DFT results

a vacancy of Te in free-standing monolayer GaTe by rev-vdW-DF2 (remark: not checked against measurements) => formation energy when neutral (from solid Te) 2.12 eV, formation energy when neutral (Ga-rich) 1.55 eV, formation energy when neutral (Te-rich) 2.12 eV
Si22C22O33H66 supercell representing low-k OSG (SiCOH) with one terminal methyl per Si, reaction Si-CH3 + NH3 → Si-NH2 + CH4 of one molecule with one Si-CH3 bond, a single 1.84 Å bond, picked for its low TS energy, between the attacked Si (bound to 3 O, 1 C) and the leaving C (bound to 3 H, 1 Si, angles to the bond 111°, 111°, 112°) by r²SCAN+rVV10 (remark: this method missed its lab check on reaction energies; the glass is a bond-switching model) => reaction energy (from the free gas and the empty glass, with the by-product removed to the gas, negative if favourable) -0.77 eV
clean Rh(111) slab, etch step XeF2(g) → F (on 3 Rh) + XeF (on 1 Rh) (XeF2 breaking its Xe-F bond), 0.99 nm^2 surface supercell by RPBE//r²SCAN+rVV10 (remark: not checked against measurements; its electronic state is in doubt; r2SCAN+rVV10's magnetism here may be an artefact) => reaction energy (from the separated reactants to the product) -1.13 eV
gas-phase reaction SiH3(nPr) → SiH3 + nPr by CCSD(T)//PBE0-D3(BJ) => bond dissociation enthalpy at 298 K 353.5 kJ/mol
diamond cubic Si (Fd-3m), B on Si's site next to S on Si's site, charge 0, spin 1/2, about C3v symmetry, nucleus: Si with 4 Si at 2.35 to 2.36 Å, 5.58 Å from the atom with the most spin, mean of 3 alike by r²SCAN on HSE06 geometries (remark: probably depends on the cell's size; the isotropic part lacks core polarization) => isotropic ²⁹Si hyperfine coupling a -25.3 MHz, axial ²⁹Si hyperfine coupling b (A∥ = a + 2b) -0.99 MHz
CHCCHCH(C)O adsorbed on Mo(111) by rev-vdW-DF2 (remark: some starts fell apart, so it may be short-lived) => net Bader charge on the adsorbate -2.71 e, work function change on adsorption (one adsorbate per 1.2 nm²) -0.06 eV, highest harmonic wavenumber of the adsorbate 2946 cm-1
wurtzite beryllia (P63mc), S substitutional on O by r²SCAN with HSE06 band edges (remark: the host's gap may be too narrow) => transition level above valence band (+2/+1) 1.39 eV, transition level below conduction band (+2/+1) 8.17 eV
Ru(0001) (clean surface), reaction HfCpCl3 → Hf(C5H5)Cl2* + Cl* (HfCpCl3 = trichloro(cyclopentadienyl)hafnium) at a full inhibitor layer of bis(dimethylamino)dimethylsilane (bound by SiMe2(NMe2)2 → SiC6H17N2* + ½ H2; 1.9 per nm²), lateral cell area 1.57 nm², under 10 Pa of gas by transition-state theory on optB88-vdW//r²SCAN+rVV10 (remark: not checked against measurements; from a constrained structure, not a true saddle; the inhibitors move aside, over an unknown barrier; the top may be a constrained point on the way into the layer; with estimated vibrations) => log10 of the rate constant of the reaction from the adsorbed state in s⁻¹ (250 °C) 0.8
As_2O≡Ga• centre near the interface of Al2O3 on cation-terminated In0.5Ga0.5As(001), 0.3 Å into In0.5Ga0.5As from its cation-terminated (001) underside, which forms interface 2 with Al2O3 by TASK (remark: one site in one model; one charge is only metastable; the same calculation in HSE06 failed its lab check on Si and SiC) => transition level above valence band of In0.5Ga0.5As (+1/0) 1.05 eV
quartz (silicon dioxide) (P3221), C interstitial defect, net spin moment: 0 μB for charge +2, 1 μB for charge +1 by DD-r²SCAN (remark: the same atoms are lower as another defect; one charge is never the lowest (negative U); such values missed their lab check) => vertical emission energy if radiative (electron capture at charge +2) 3.49 eV, vertical photoionization energy (electron release from charge +1) 10.50 eV, vertical emission energy if radiative (hole capture at charge +1) 0.08 eV, vertical photoionization energy (hole release from charge +2) 7.09 eV
molybdenum phosphide (MoP) (P-6m2), free-standing 1.11 nm thick (0001) film, 7 atomic planes, Mo termination on each side, ordered O adsorption on the top surface at 5.5 atoms nm⁻², [1-100] transport at 300 K by r²SCAN (remark: not checked against measurements) => ballistic conductance per width (Fermi level shifted by -0.2 eV) 9.81 G₀/nm, ballistic conductance per width (Fermi level shifted by -0.1 eV) 8.83 G₀/nm, ballistic conductance per width (Fermi level shifted by +0.1 eV) 6.23 G₀/nm, ballistic conductance per width (Fermi level shifted by +0.2 eV) 6.21 G₀/nm
isolated Al adatom at the A step of stepped Pt(111) (square microfacet) by transition-state theory on PBEsol (remark: the same calculation in r2SCAN+rVV10 missed its lab check on barriers) => rate per path of hopping on the terrace (25 °C) 4.4e+08 s⁻¹, rate per path of hopping on the terrace (100 °C) 2.8e+09 s⁻¹, rate per path of hopping on the terrace (250 °C) 2.3e+10 s⁻¹, rate per path of hopping on the terrace (400 °C) 7.5e+10 s⁻¹
gas-phase dissociation ScCl3(OMe2) → ScCl3 + Me2O by r²SCAN-D4//ωB97X-D3(BJ) (remark: not checked against measurements) => bond dissociation energy at 0 K 1.47 eV
HZO (HfZrO4) (Pc), N substitutional on O, ordered alloy, lowest-energy configuration for each charge state by HSE06 (remark: not checked against measurements) => transition level above valence band (+2/+1) 1.77 eV, pressure coefficient of the transition level's height above the valence band (+2/+1) -10 meV/GPa, pressure coefficient of the transition level's depth below the conduction band (+2/+1) 21 meV/GPa
gaseous GaH2⁺, singlet, cation of: gallium dihydride by ωB97X-D3(BJ) => Hirshfeld charge on the Ga atom 0.98 e, Hirshfeld charge on each H atom 0.01 e
gaseous CoI(CO)2, name: dicarbonyliodocobalt by B2GP-PLYP-D3(BJ)//ωB97X-D3(BJ) (remark: not checked against measurements; lacks the spin-orbit correction) => vertical ionization energy 8.71 eV
bare W(110) versus amorphous Si3N4 with 4.3 NH2 and 4.3 NH per nm², initial uptake of MoCl5 after the inhibitor thiophene (100 Pa; a full layer wherever it stays), under 10 Pa of precursor by transition-state theory on r²SCAN+rVV10 (no better than guessing on published processes) (remark: this method missed its lab check on sticking probabilities; first steps on ideal surfaces, not a film's selectivity; one patch of a glass that a learned potential made; the slab has a lower form; this approach missed its lab check on selectivity; uptake on Si3N4 may be too high; uptake on W(110) is rough) => log10 of the uptake rate on W(110) over that on Si3N4 (250 °C) 0.0
beta-silicon nitride (P63/m), Fe interstitial defect, charge 0, spin 1, about S6 symmetry, nucleus: Si with 4 N at 1.73 to 1.75 Å, 2.77 Å from the atom with the most spin, mean of 6 alike by HSE06 => net spin on the atom (in its Voronoi cell) -0.017 electrons, net p spin on the atom (in its PAW sphere) -0.004 electrons, net d spin on the atom (in its PAW sphere) -0.003 electrons
formation of H* and P* from PH* on the Ru/Si-terminated (110) slab of RuSi in its CsCl-type phase by harmonic transition-state theory on RPBE//rev-vdW-DF2 => log10 of the forward rate constant in s⁻¹ (200 °C) 12.9, log10 of the forward rate constant in s⁻¹ (300 °C) 13.0, log10 of the forward rate constant in s⁻¹ (400 °C) 13.0, log10 of the backward rate constant in s⁻¹ (300 °C, per site at unit coverages) 11.9
disordered RuO2 layer on Ru(0001), with 3.8 OH per nm² (a model of ruthenium's native oxide), reaction HfCl4 → HfCl3* + Cl* at a full inhibitor layer of (dimethylamino)trimethylsilane (bound by SiMe3(NMe2) + H* → SiC3H9* + C2H7N; 2.5 per nm²), less one molecule per cell,, simulation cell cross-section 1.57 nm² by r²SCAN+rVV10 (remark: one patch of a glass that a learned potential made) => Bader charge of the reacting Ru atom at the transition state 1.18 e, Bader charge of the reacting O atom at the transition state -1.06 e, Bader charge of the reacting Hf atom at the transition state 2.51 e, Bader charge of the reacting Cl atom at the transition state -0.49 e
wurtzite GaN with Lu on 16.7% of the cation sites, (0001) film at +2% biaxial strain, one quasi-random Ga40Lu8N48 cell, uniform polarization reversal through the layered hexagonal structure by LDA (remark: the same calculation in r2SCAN+rVV10 missed its lab check; real films switch at far lower fields) => intrinsic coercive field from the path's steepest slope (forward) 29.4 MV/cm, intrinsic coercive field from the path's steepest slope (backward) 29.8 MV/cm
wurtzite Al0.75Sc0.25N with Zn on 2.08% of the cation sites and Hf on 2.08% of the cation sites, stress-free, one quasi-random Al34Sc12HfZnN48 cell by PBEsol (remark: not checked against measurements) => lattice constant a 3.237 Å, lattice constant c 5.006 Å
gaseous InMe(OEt), name: ethoxo(methyl)indium by binary-encounter-Bethe (BEB) theory on Hartree-Fock orbitals with an ωB97M-V threshold (remark: not checked against measurements) => peak total electron-impact ionization cross section 14.1 Å², electron energy at the peak of the ionization cross section 78 eV
H adatom on free-standing monolayer SnO by HSE06 (remark: not checked against measurements) => binding energy of the free neutral atom to the sheet (positive if bound) 1.05 eV
aqueous conversion of [Sc(OH)4(H2O)2]⁻ (distorted octahedral, singlet) to [Sc(OH)4]⁻ (tetrahedral, singlet), H₂O(l) used to balance the equation by r²SCAN-D4/SMD//B3LYP-D4 with no outer waters (remark: not checked against measurements) => standard Gibbs energy change at 25 °C -10.6 kJ/mol
an O vacancy near the interface of Si4O5N2 on Si(001), 4.7 Å into the amorphous Si4O5N2 from interface 1, total charge 0, reaction: among the atoms of Si-Si + H2O, a step that breaks O-H and forms Si-H by HSE06 (remark: one path at one site in one model; a more direct path may be much lower; may include a change elsewhere in the stack; not checked against measurements) => energy of the transition state relative to the neutral site alone and H2O in the gas 0.27 eV
slab model of the tetragonal HfO2 (101) surface (P42/nmc, free-standing, 5 cation layers), planes indexed in a 3.6 Å × 3.6 Å × 5.2 Å cell, peroxide-type O adatom coverage of 4 per 45 Å² cell on each face by LDA on r²SCAN+rVV10 geometries (remark: not checked against measurements; the film left that phase as it relaxed, and what it became depends on the search) => excess energy per surface area (mean of both faces, relative to the crystal and free O2 at 0 K) 1.604 J/m², energy relative to the bulk monoclinic (P21/c) phase and free O2 at 0 K 562.1 meV per cation, energy change from the bare film (per O added as a peroxide, taking up O2, negative if favorable) 0.088 eV, magnitude of the difference between its faces' vacuum levels 0.13 eV
amorphous silicon oxycarbide with 9% C and no H (modelled as Si42C10O64), reaction Si-O + HF → Si-F + H-O of one molecule with one Si-O bond, at one 1.63 Å bond picked as typical, with the attacked Si bonded to 4 O, and the leaving O to 2 Si at an angle of 134° to the bond by rev-vdW-DF2 on r²SCAN+rVV10 geometries (remark: barely checked against measurements; the glass is a bond-switching model; probably about 0.2 eV too low, to judge by coupled cluster on molecules; the attacked bond doesn't fully break) => transition-state energy (relative to the free gas and the empty glass) 0.77 eV, activation barrier (from the molecule's lowest state beside the bond) 1.05 eV
pseudomorphic Ag on clean TiC(100), 1 monolayer by r²SCAN+rVV10 => work function 5.01 eV, shortest distance from the first layer to substrate C 2.26 Å, Bader charge per atom of the first layer -0.03 e, magnitude of the top layer's Hirshfeld spin moment per atom 0.00 μB, top layer's d-band centre relative to the Fermi level -4.10 eV
2H-molybdenum ditelluride, Cl substitutional on Te by HSE06 (remark: a lower state may be missing; a further charge may be stable; this method missed its lab check) => highest stable charge 1 e, lowest stable charge 0.00 e
reaction 3 NiSi(s) + Si3H8(g) → 3 NiSi2(s) + 4 H2(g) by RPBE//rev-vdW-DF2 (remark: not checked against measurements) => electronic reaction energy -0.26 eV, reaction free energy with each gas at 1 bar (200 °C) -1.73 eV, reaction free energy with each gas at 1 bar (300 °C) -2.00 eV, reaction free energy with each gas at 1 bar (400 °C) -2.28 eV
amorphous SiO2 containing one OH for every six silicon atoms (simulated as Si36O75H6), one Kr atom, at the bottleneck of one simulation cell, within a ring of 7 Si and 7 O, centered 2.16 Å from the nearest atom of the unperturbed glass, shortest contact Kr···O 2.75 Å by r²SCAN on r²SCAN+rVV10 geometries (remark: not checked against measurements; the glass is a bond-switching model) => barrier to permeation (highest point of the easiest path through the glass, relative to the free gas) 1.62 eV, barrier to diffusion (highest point of the easiest path through the glass, relative to the lowest site) 1.73 eV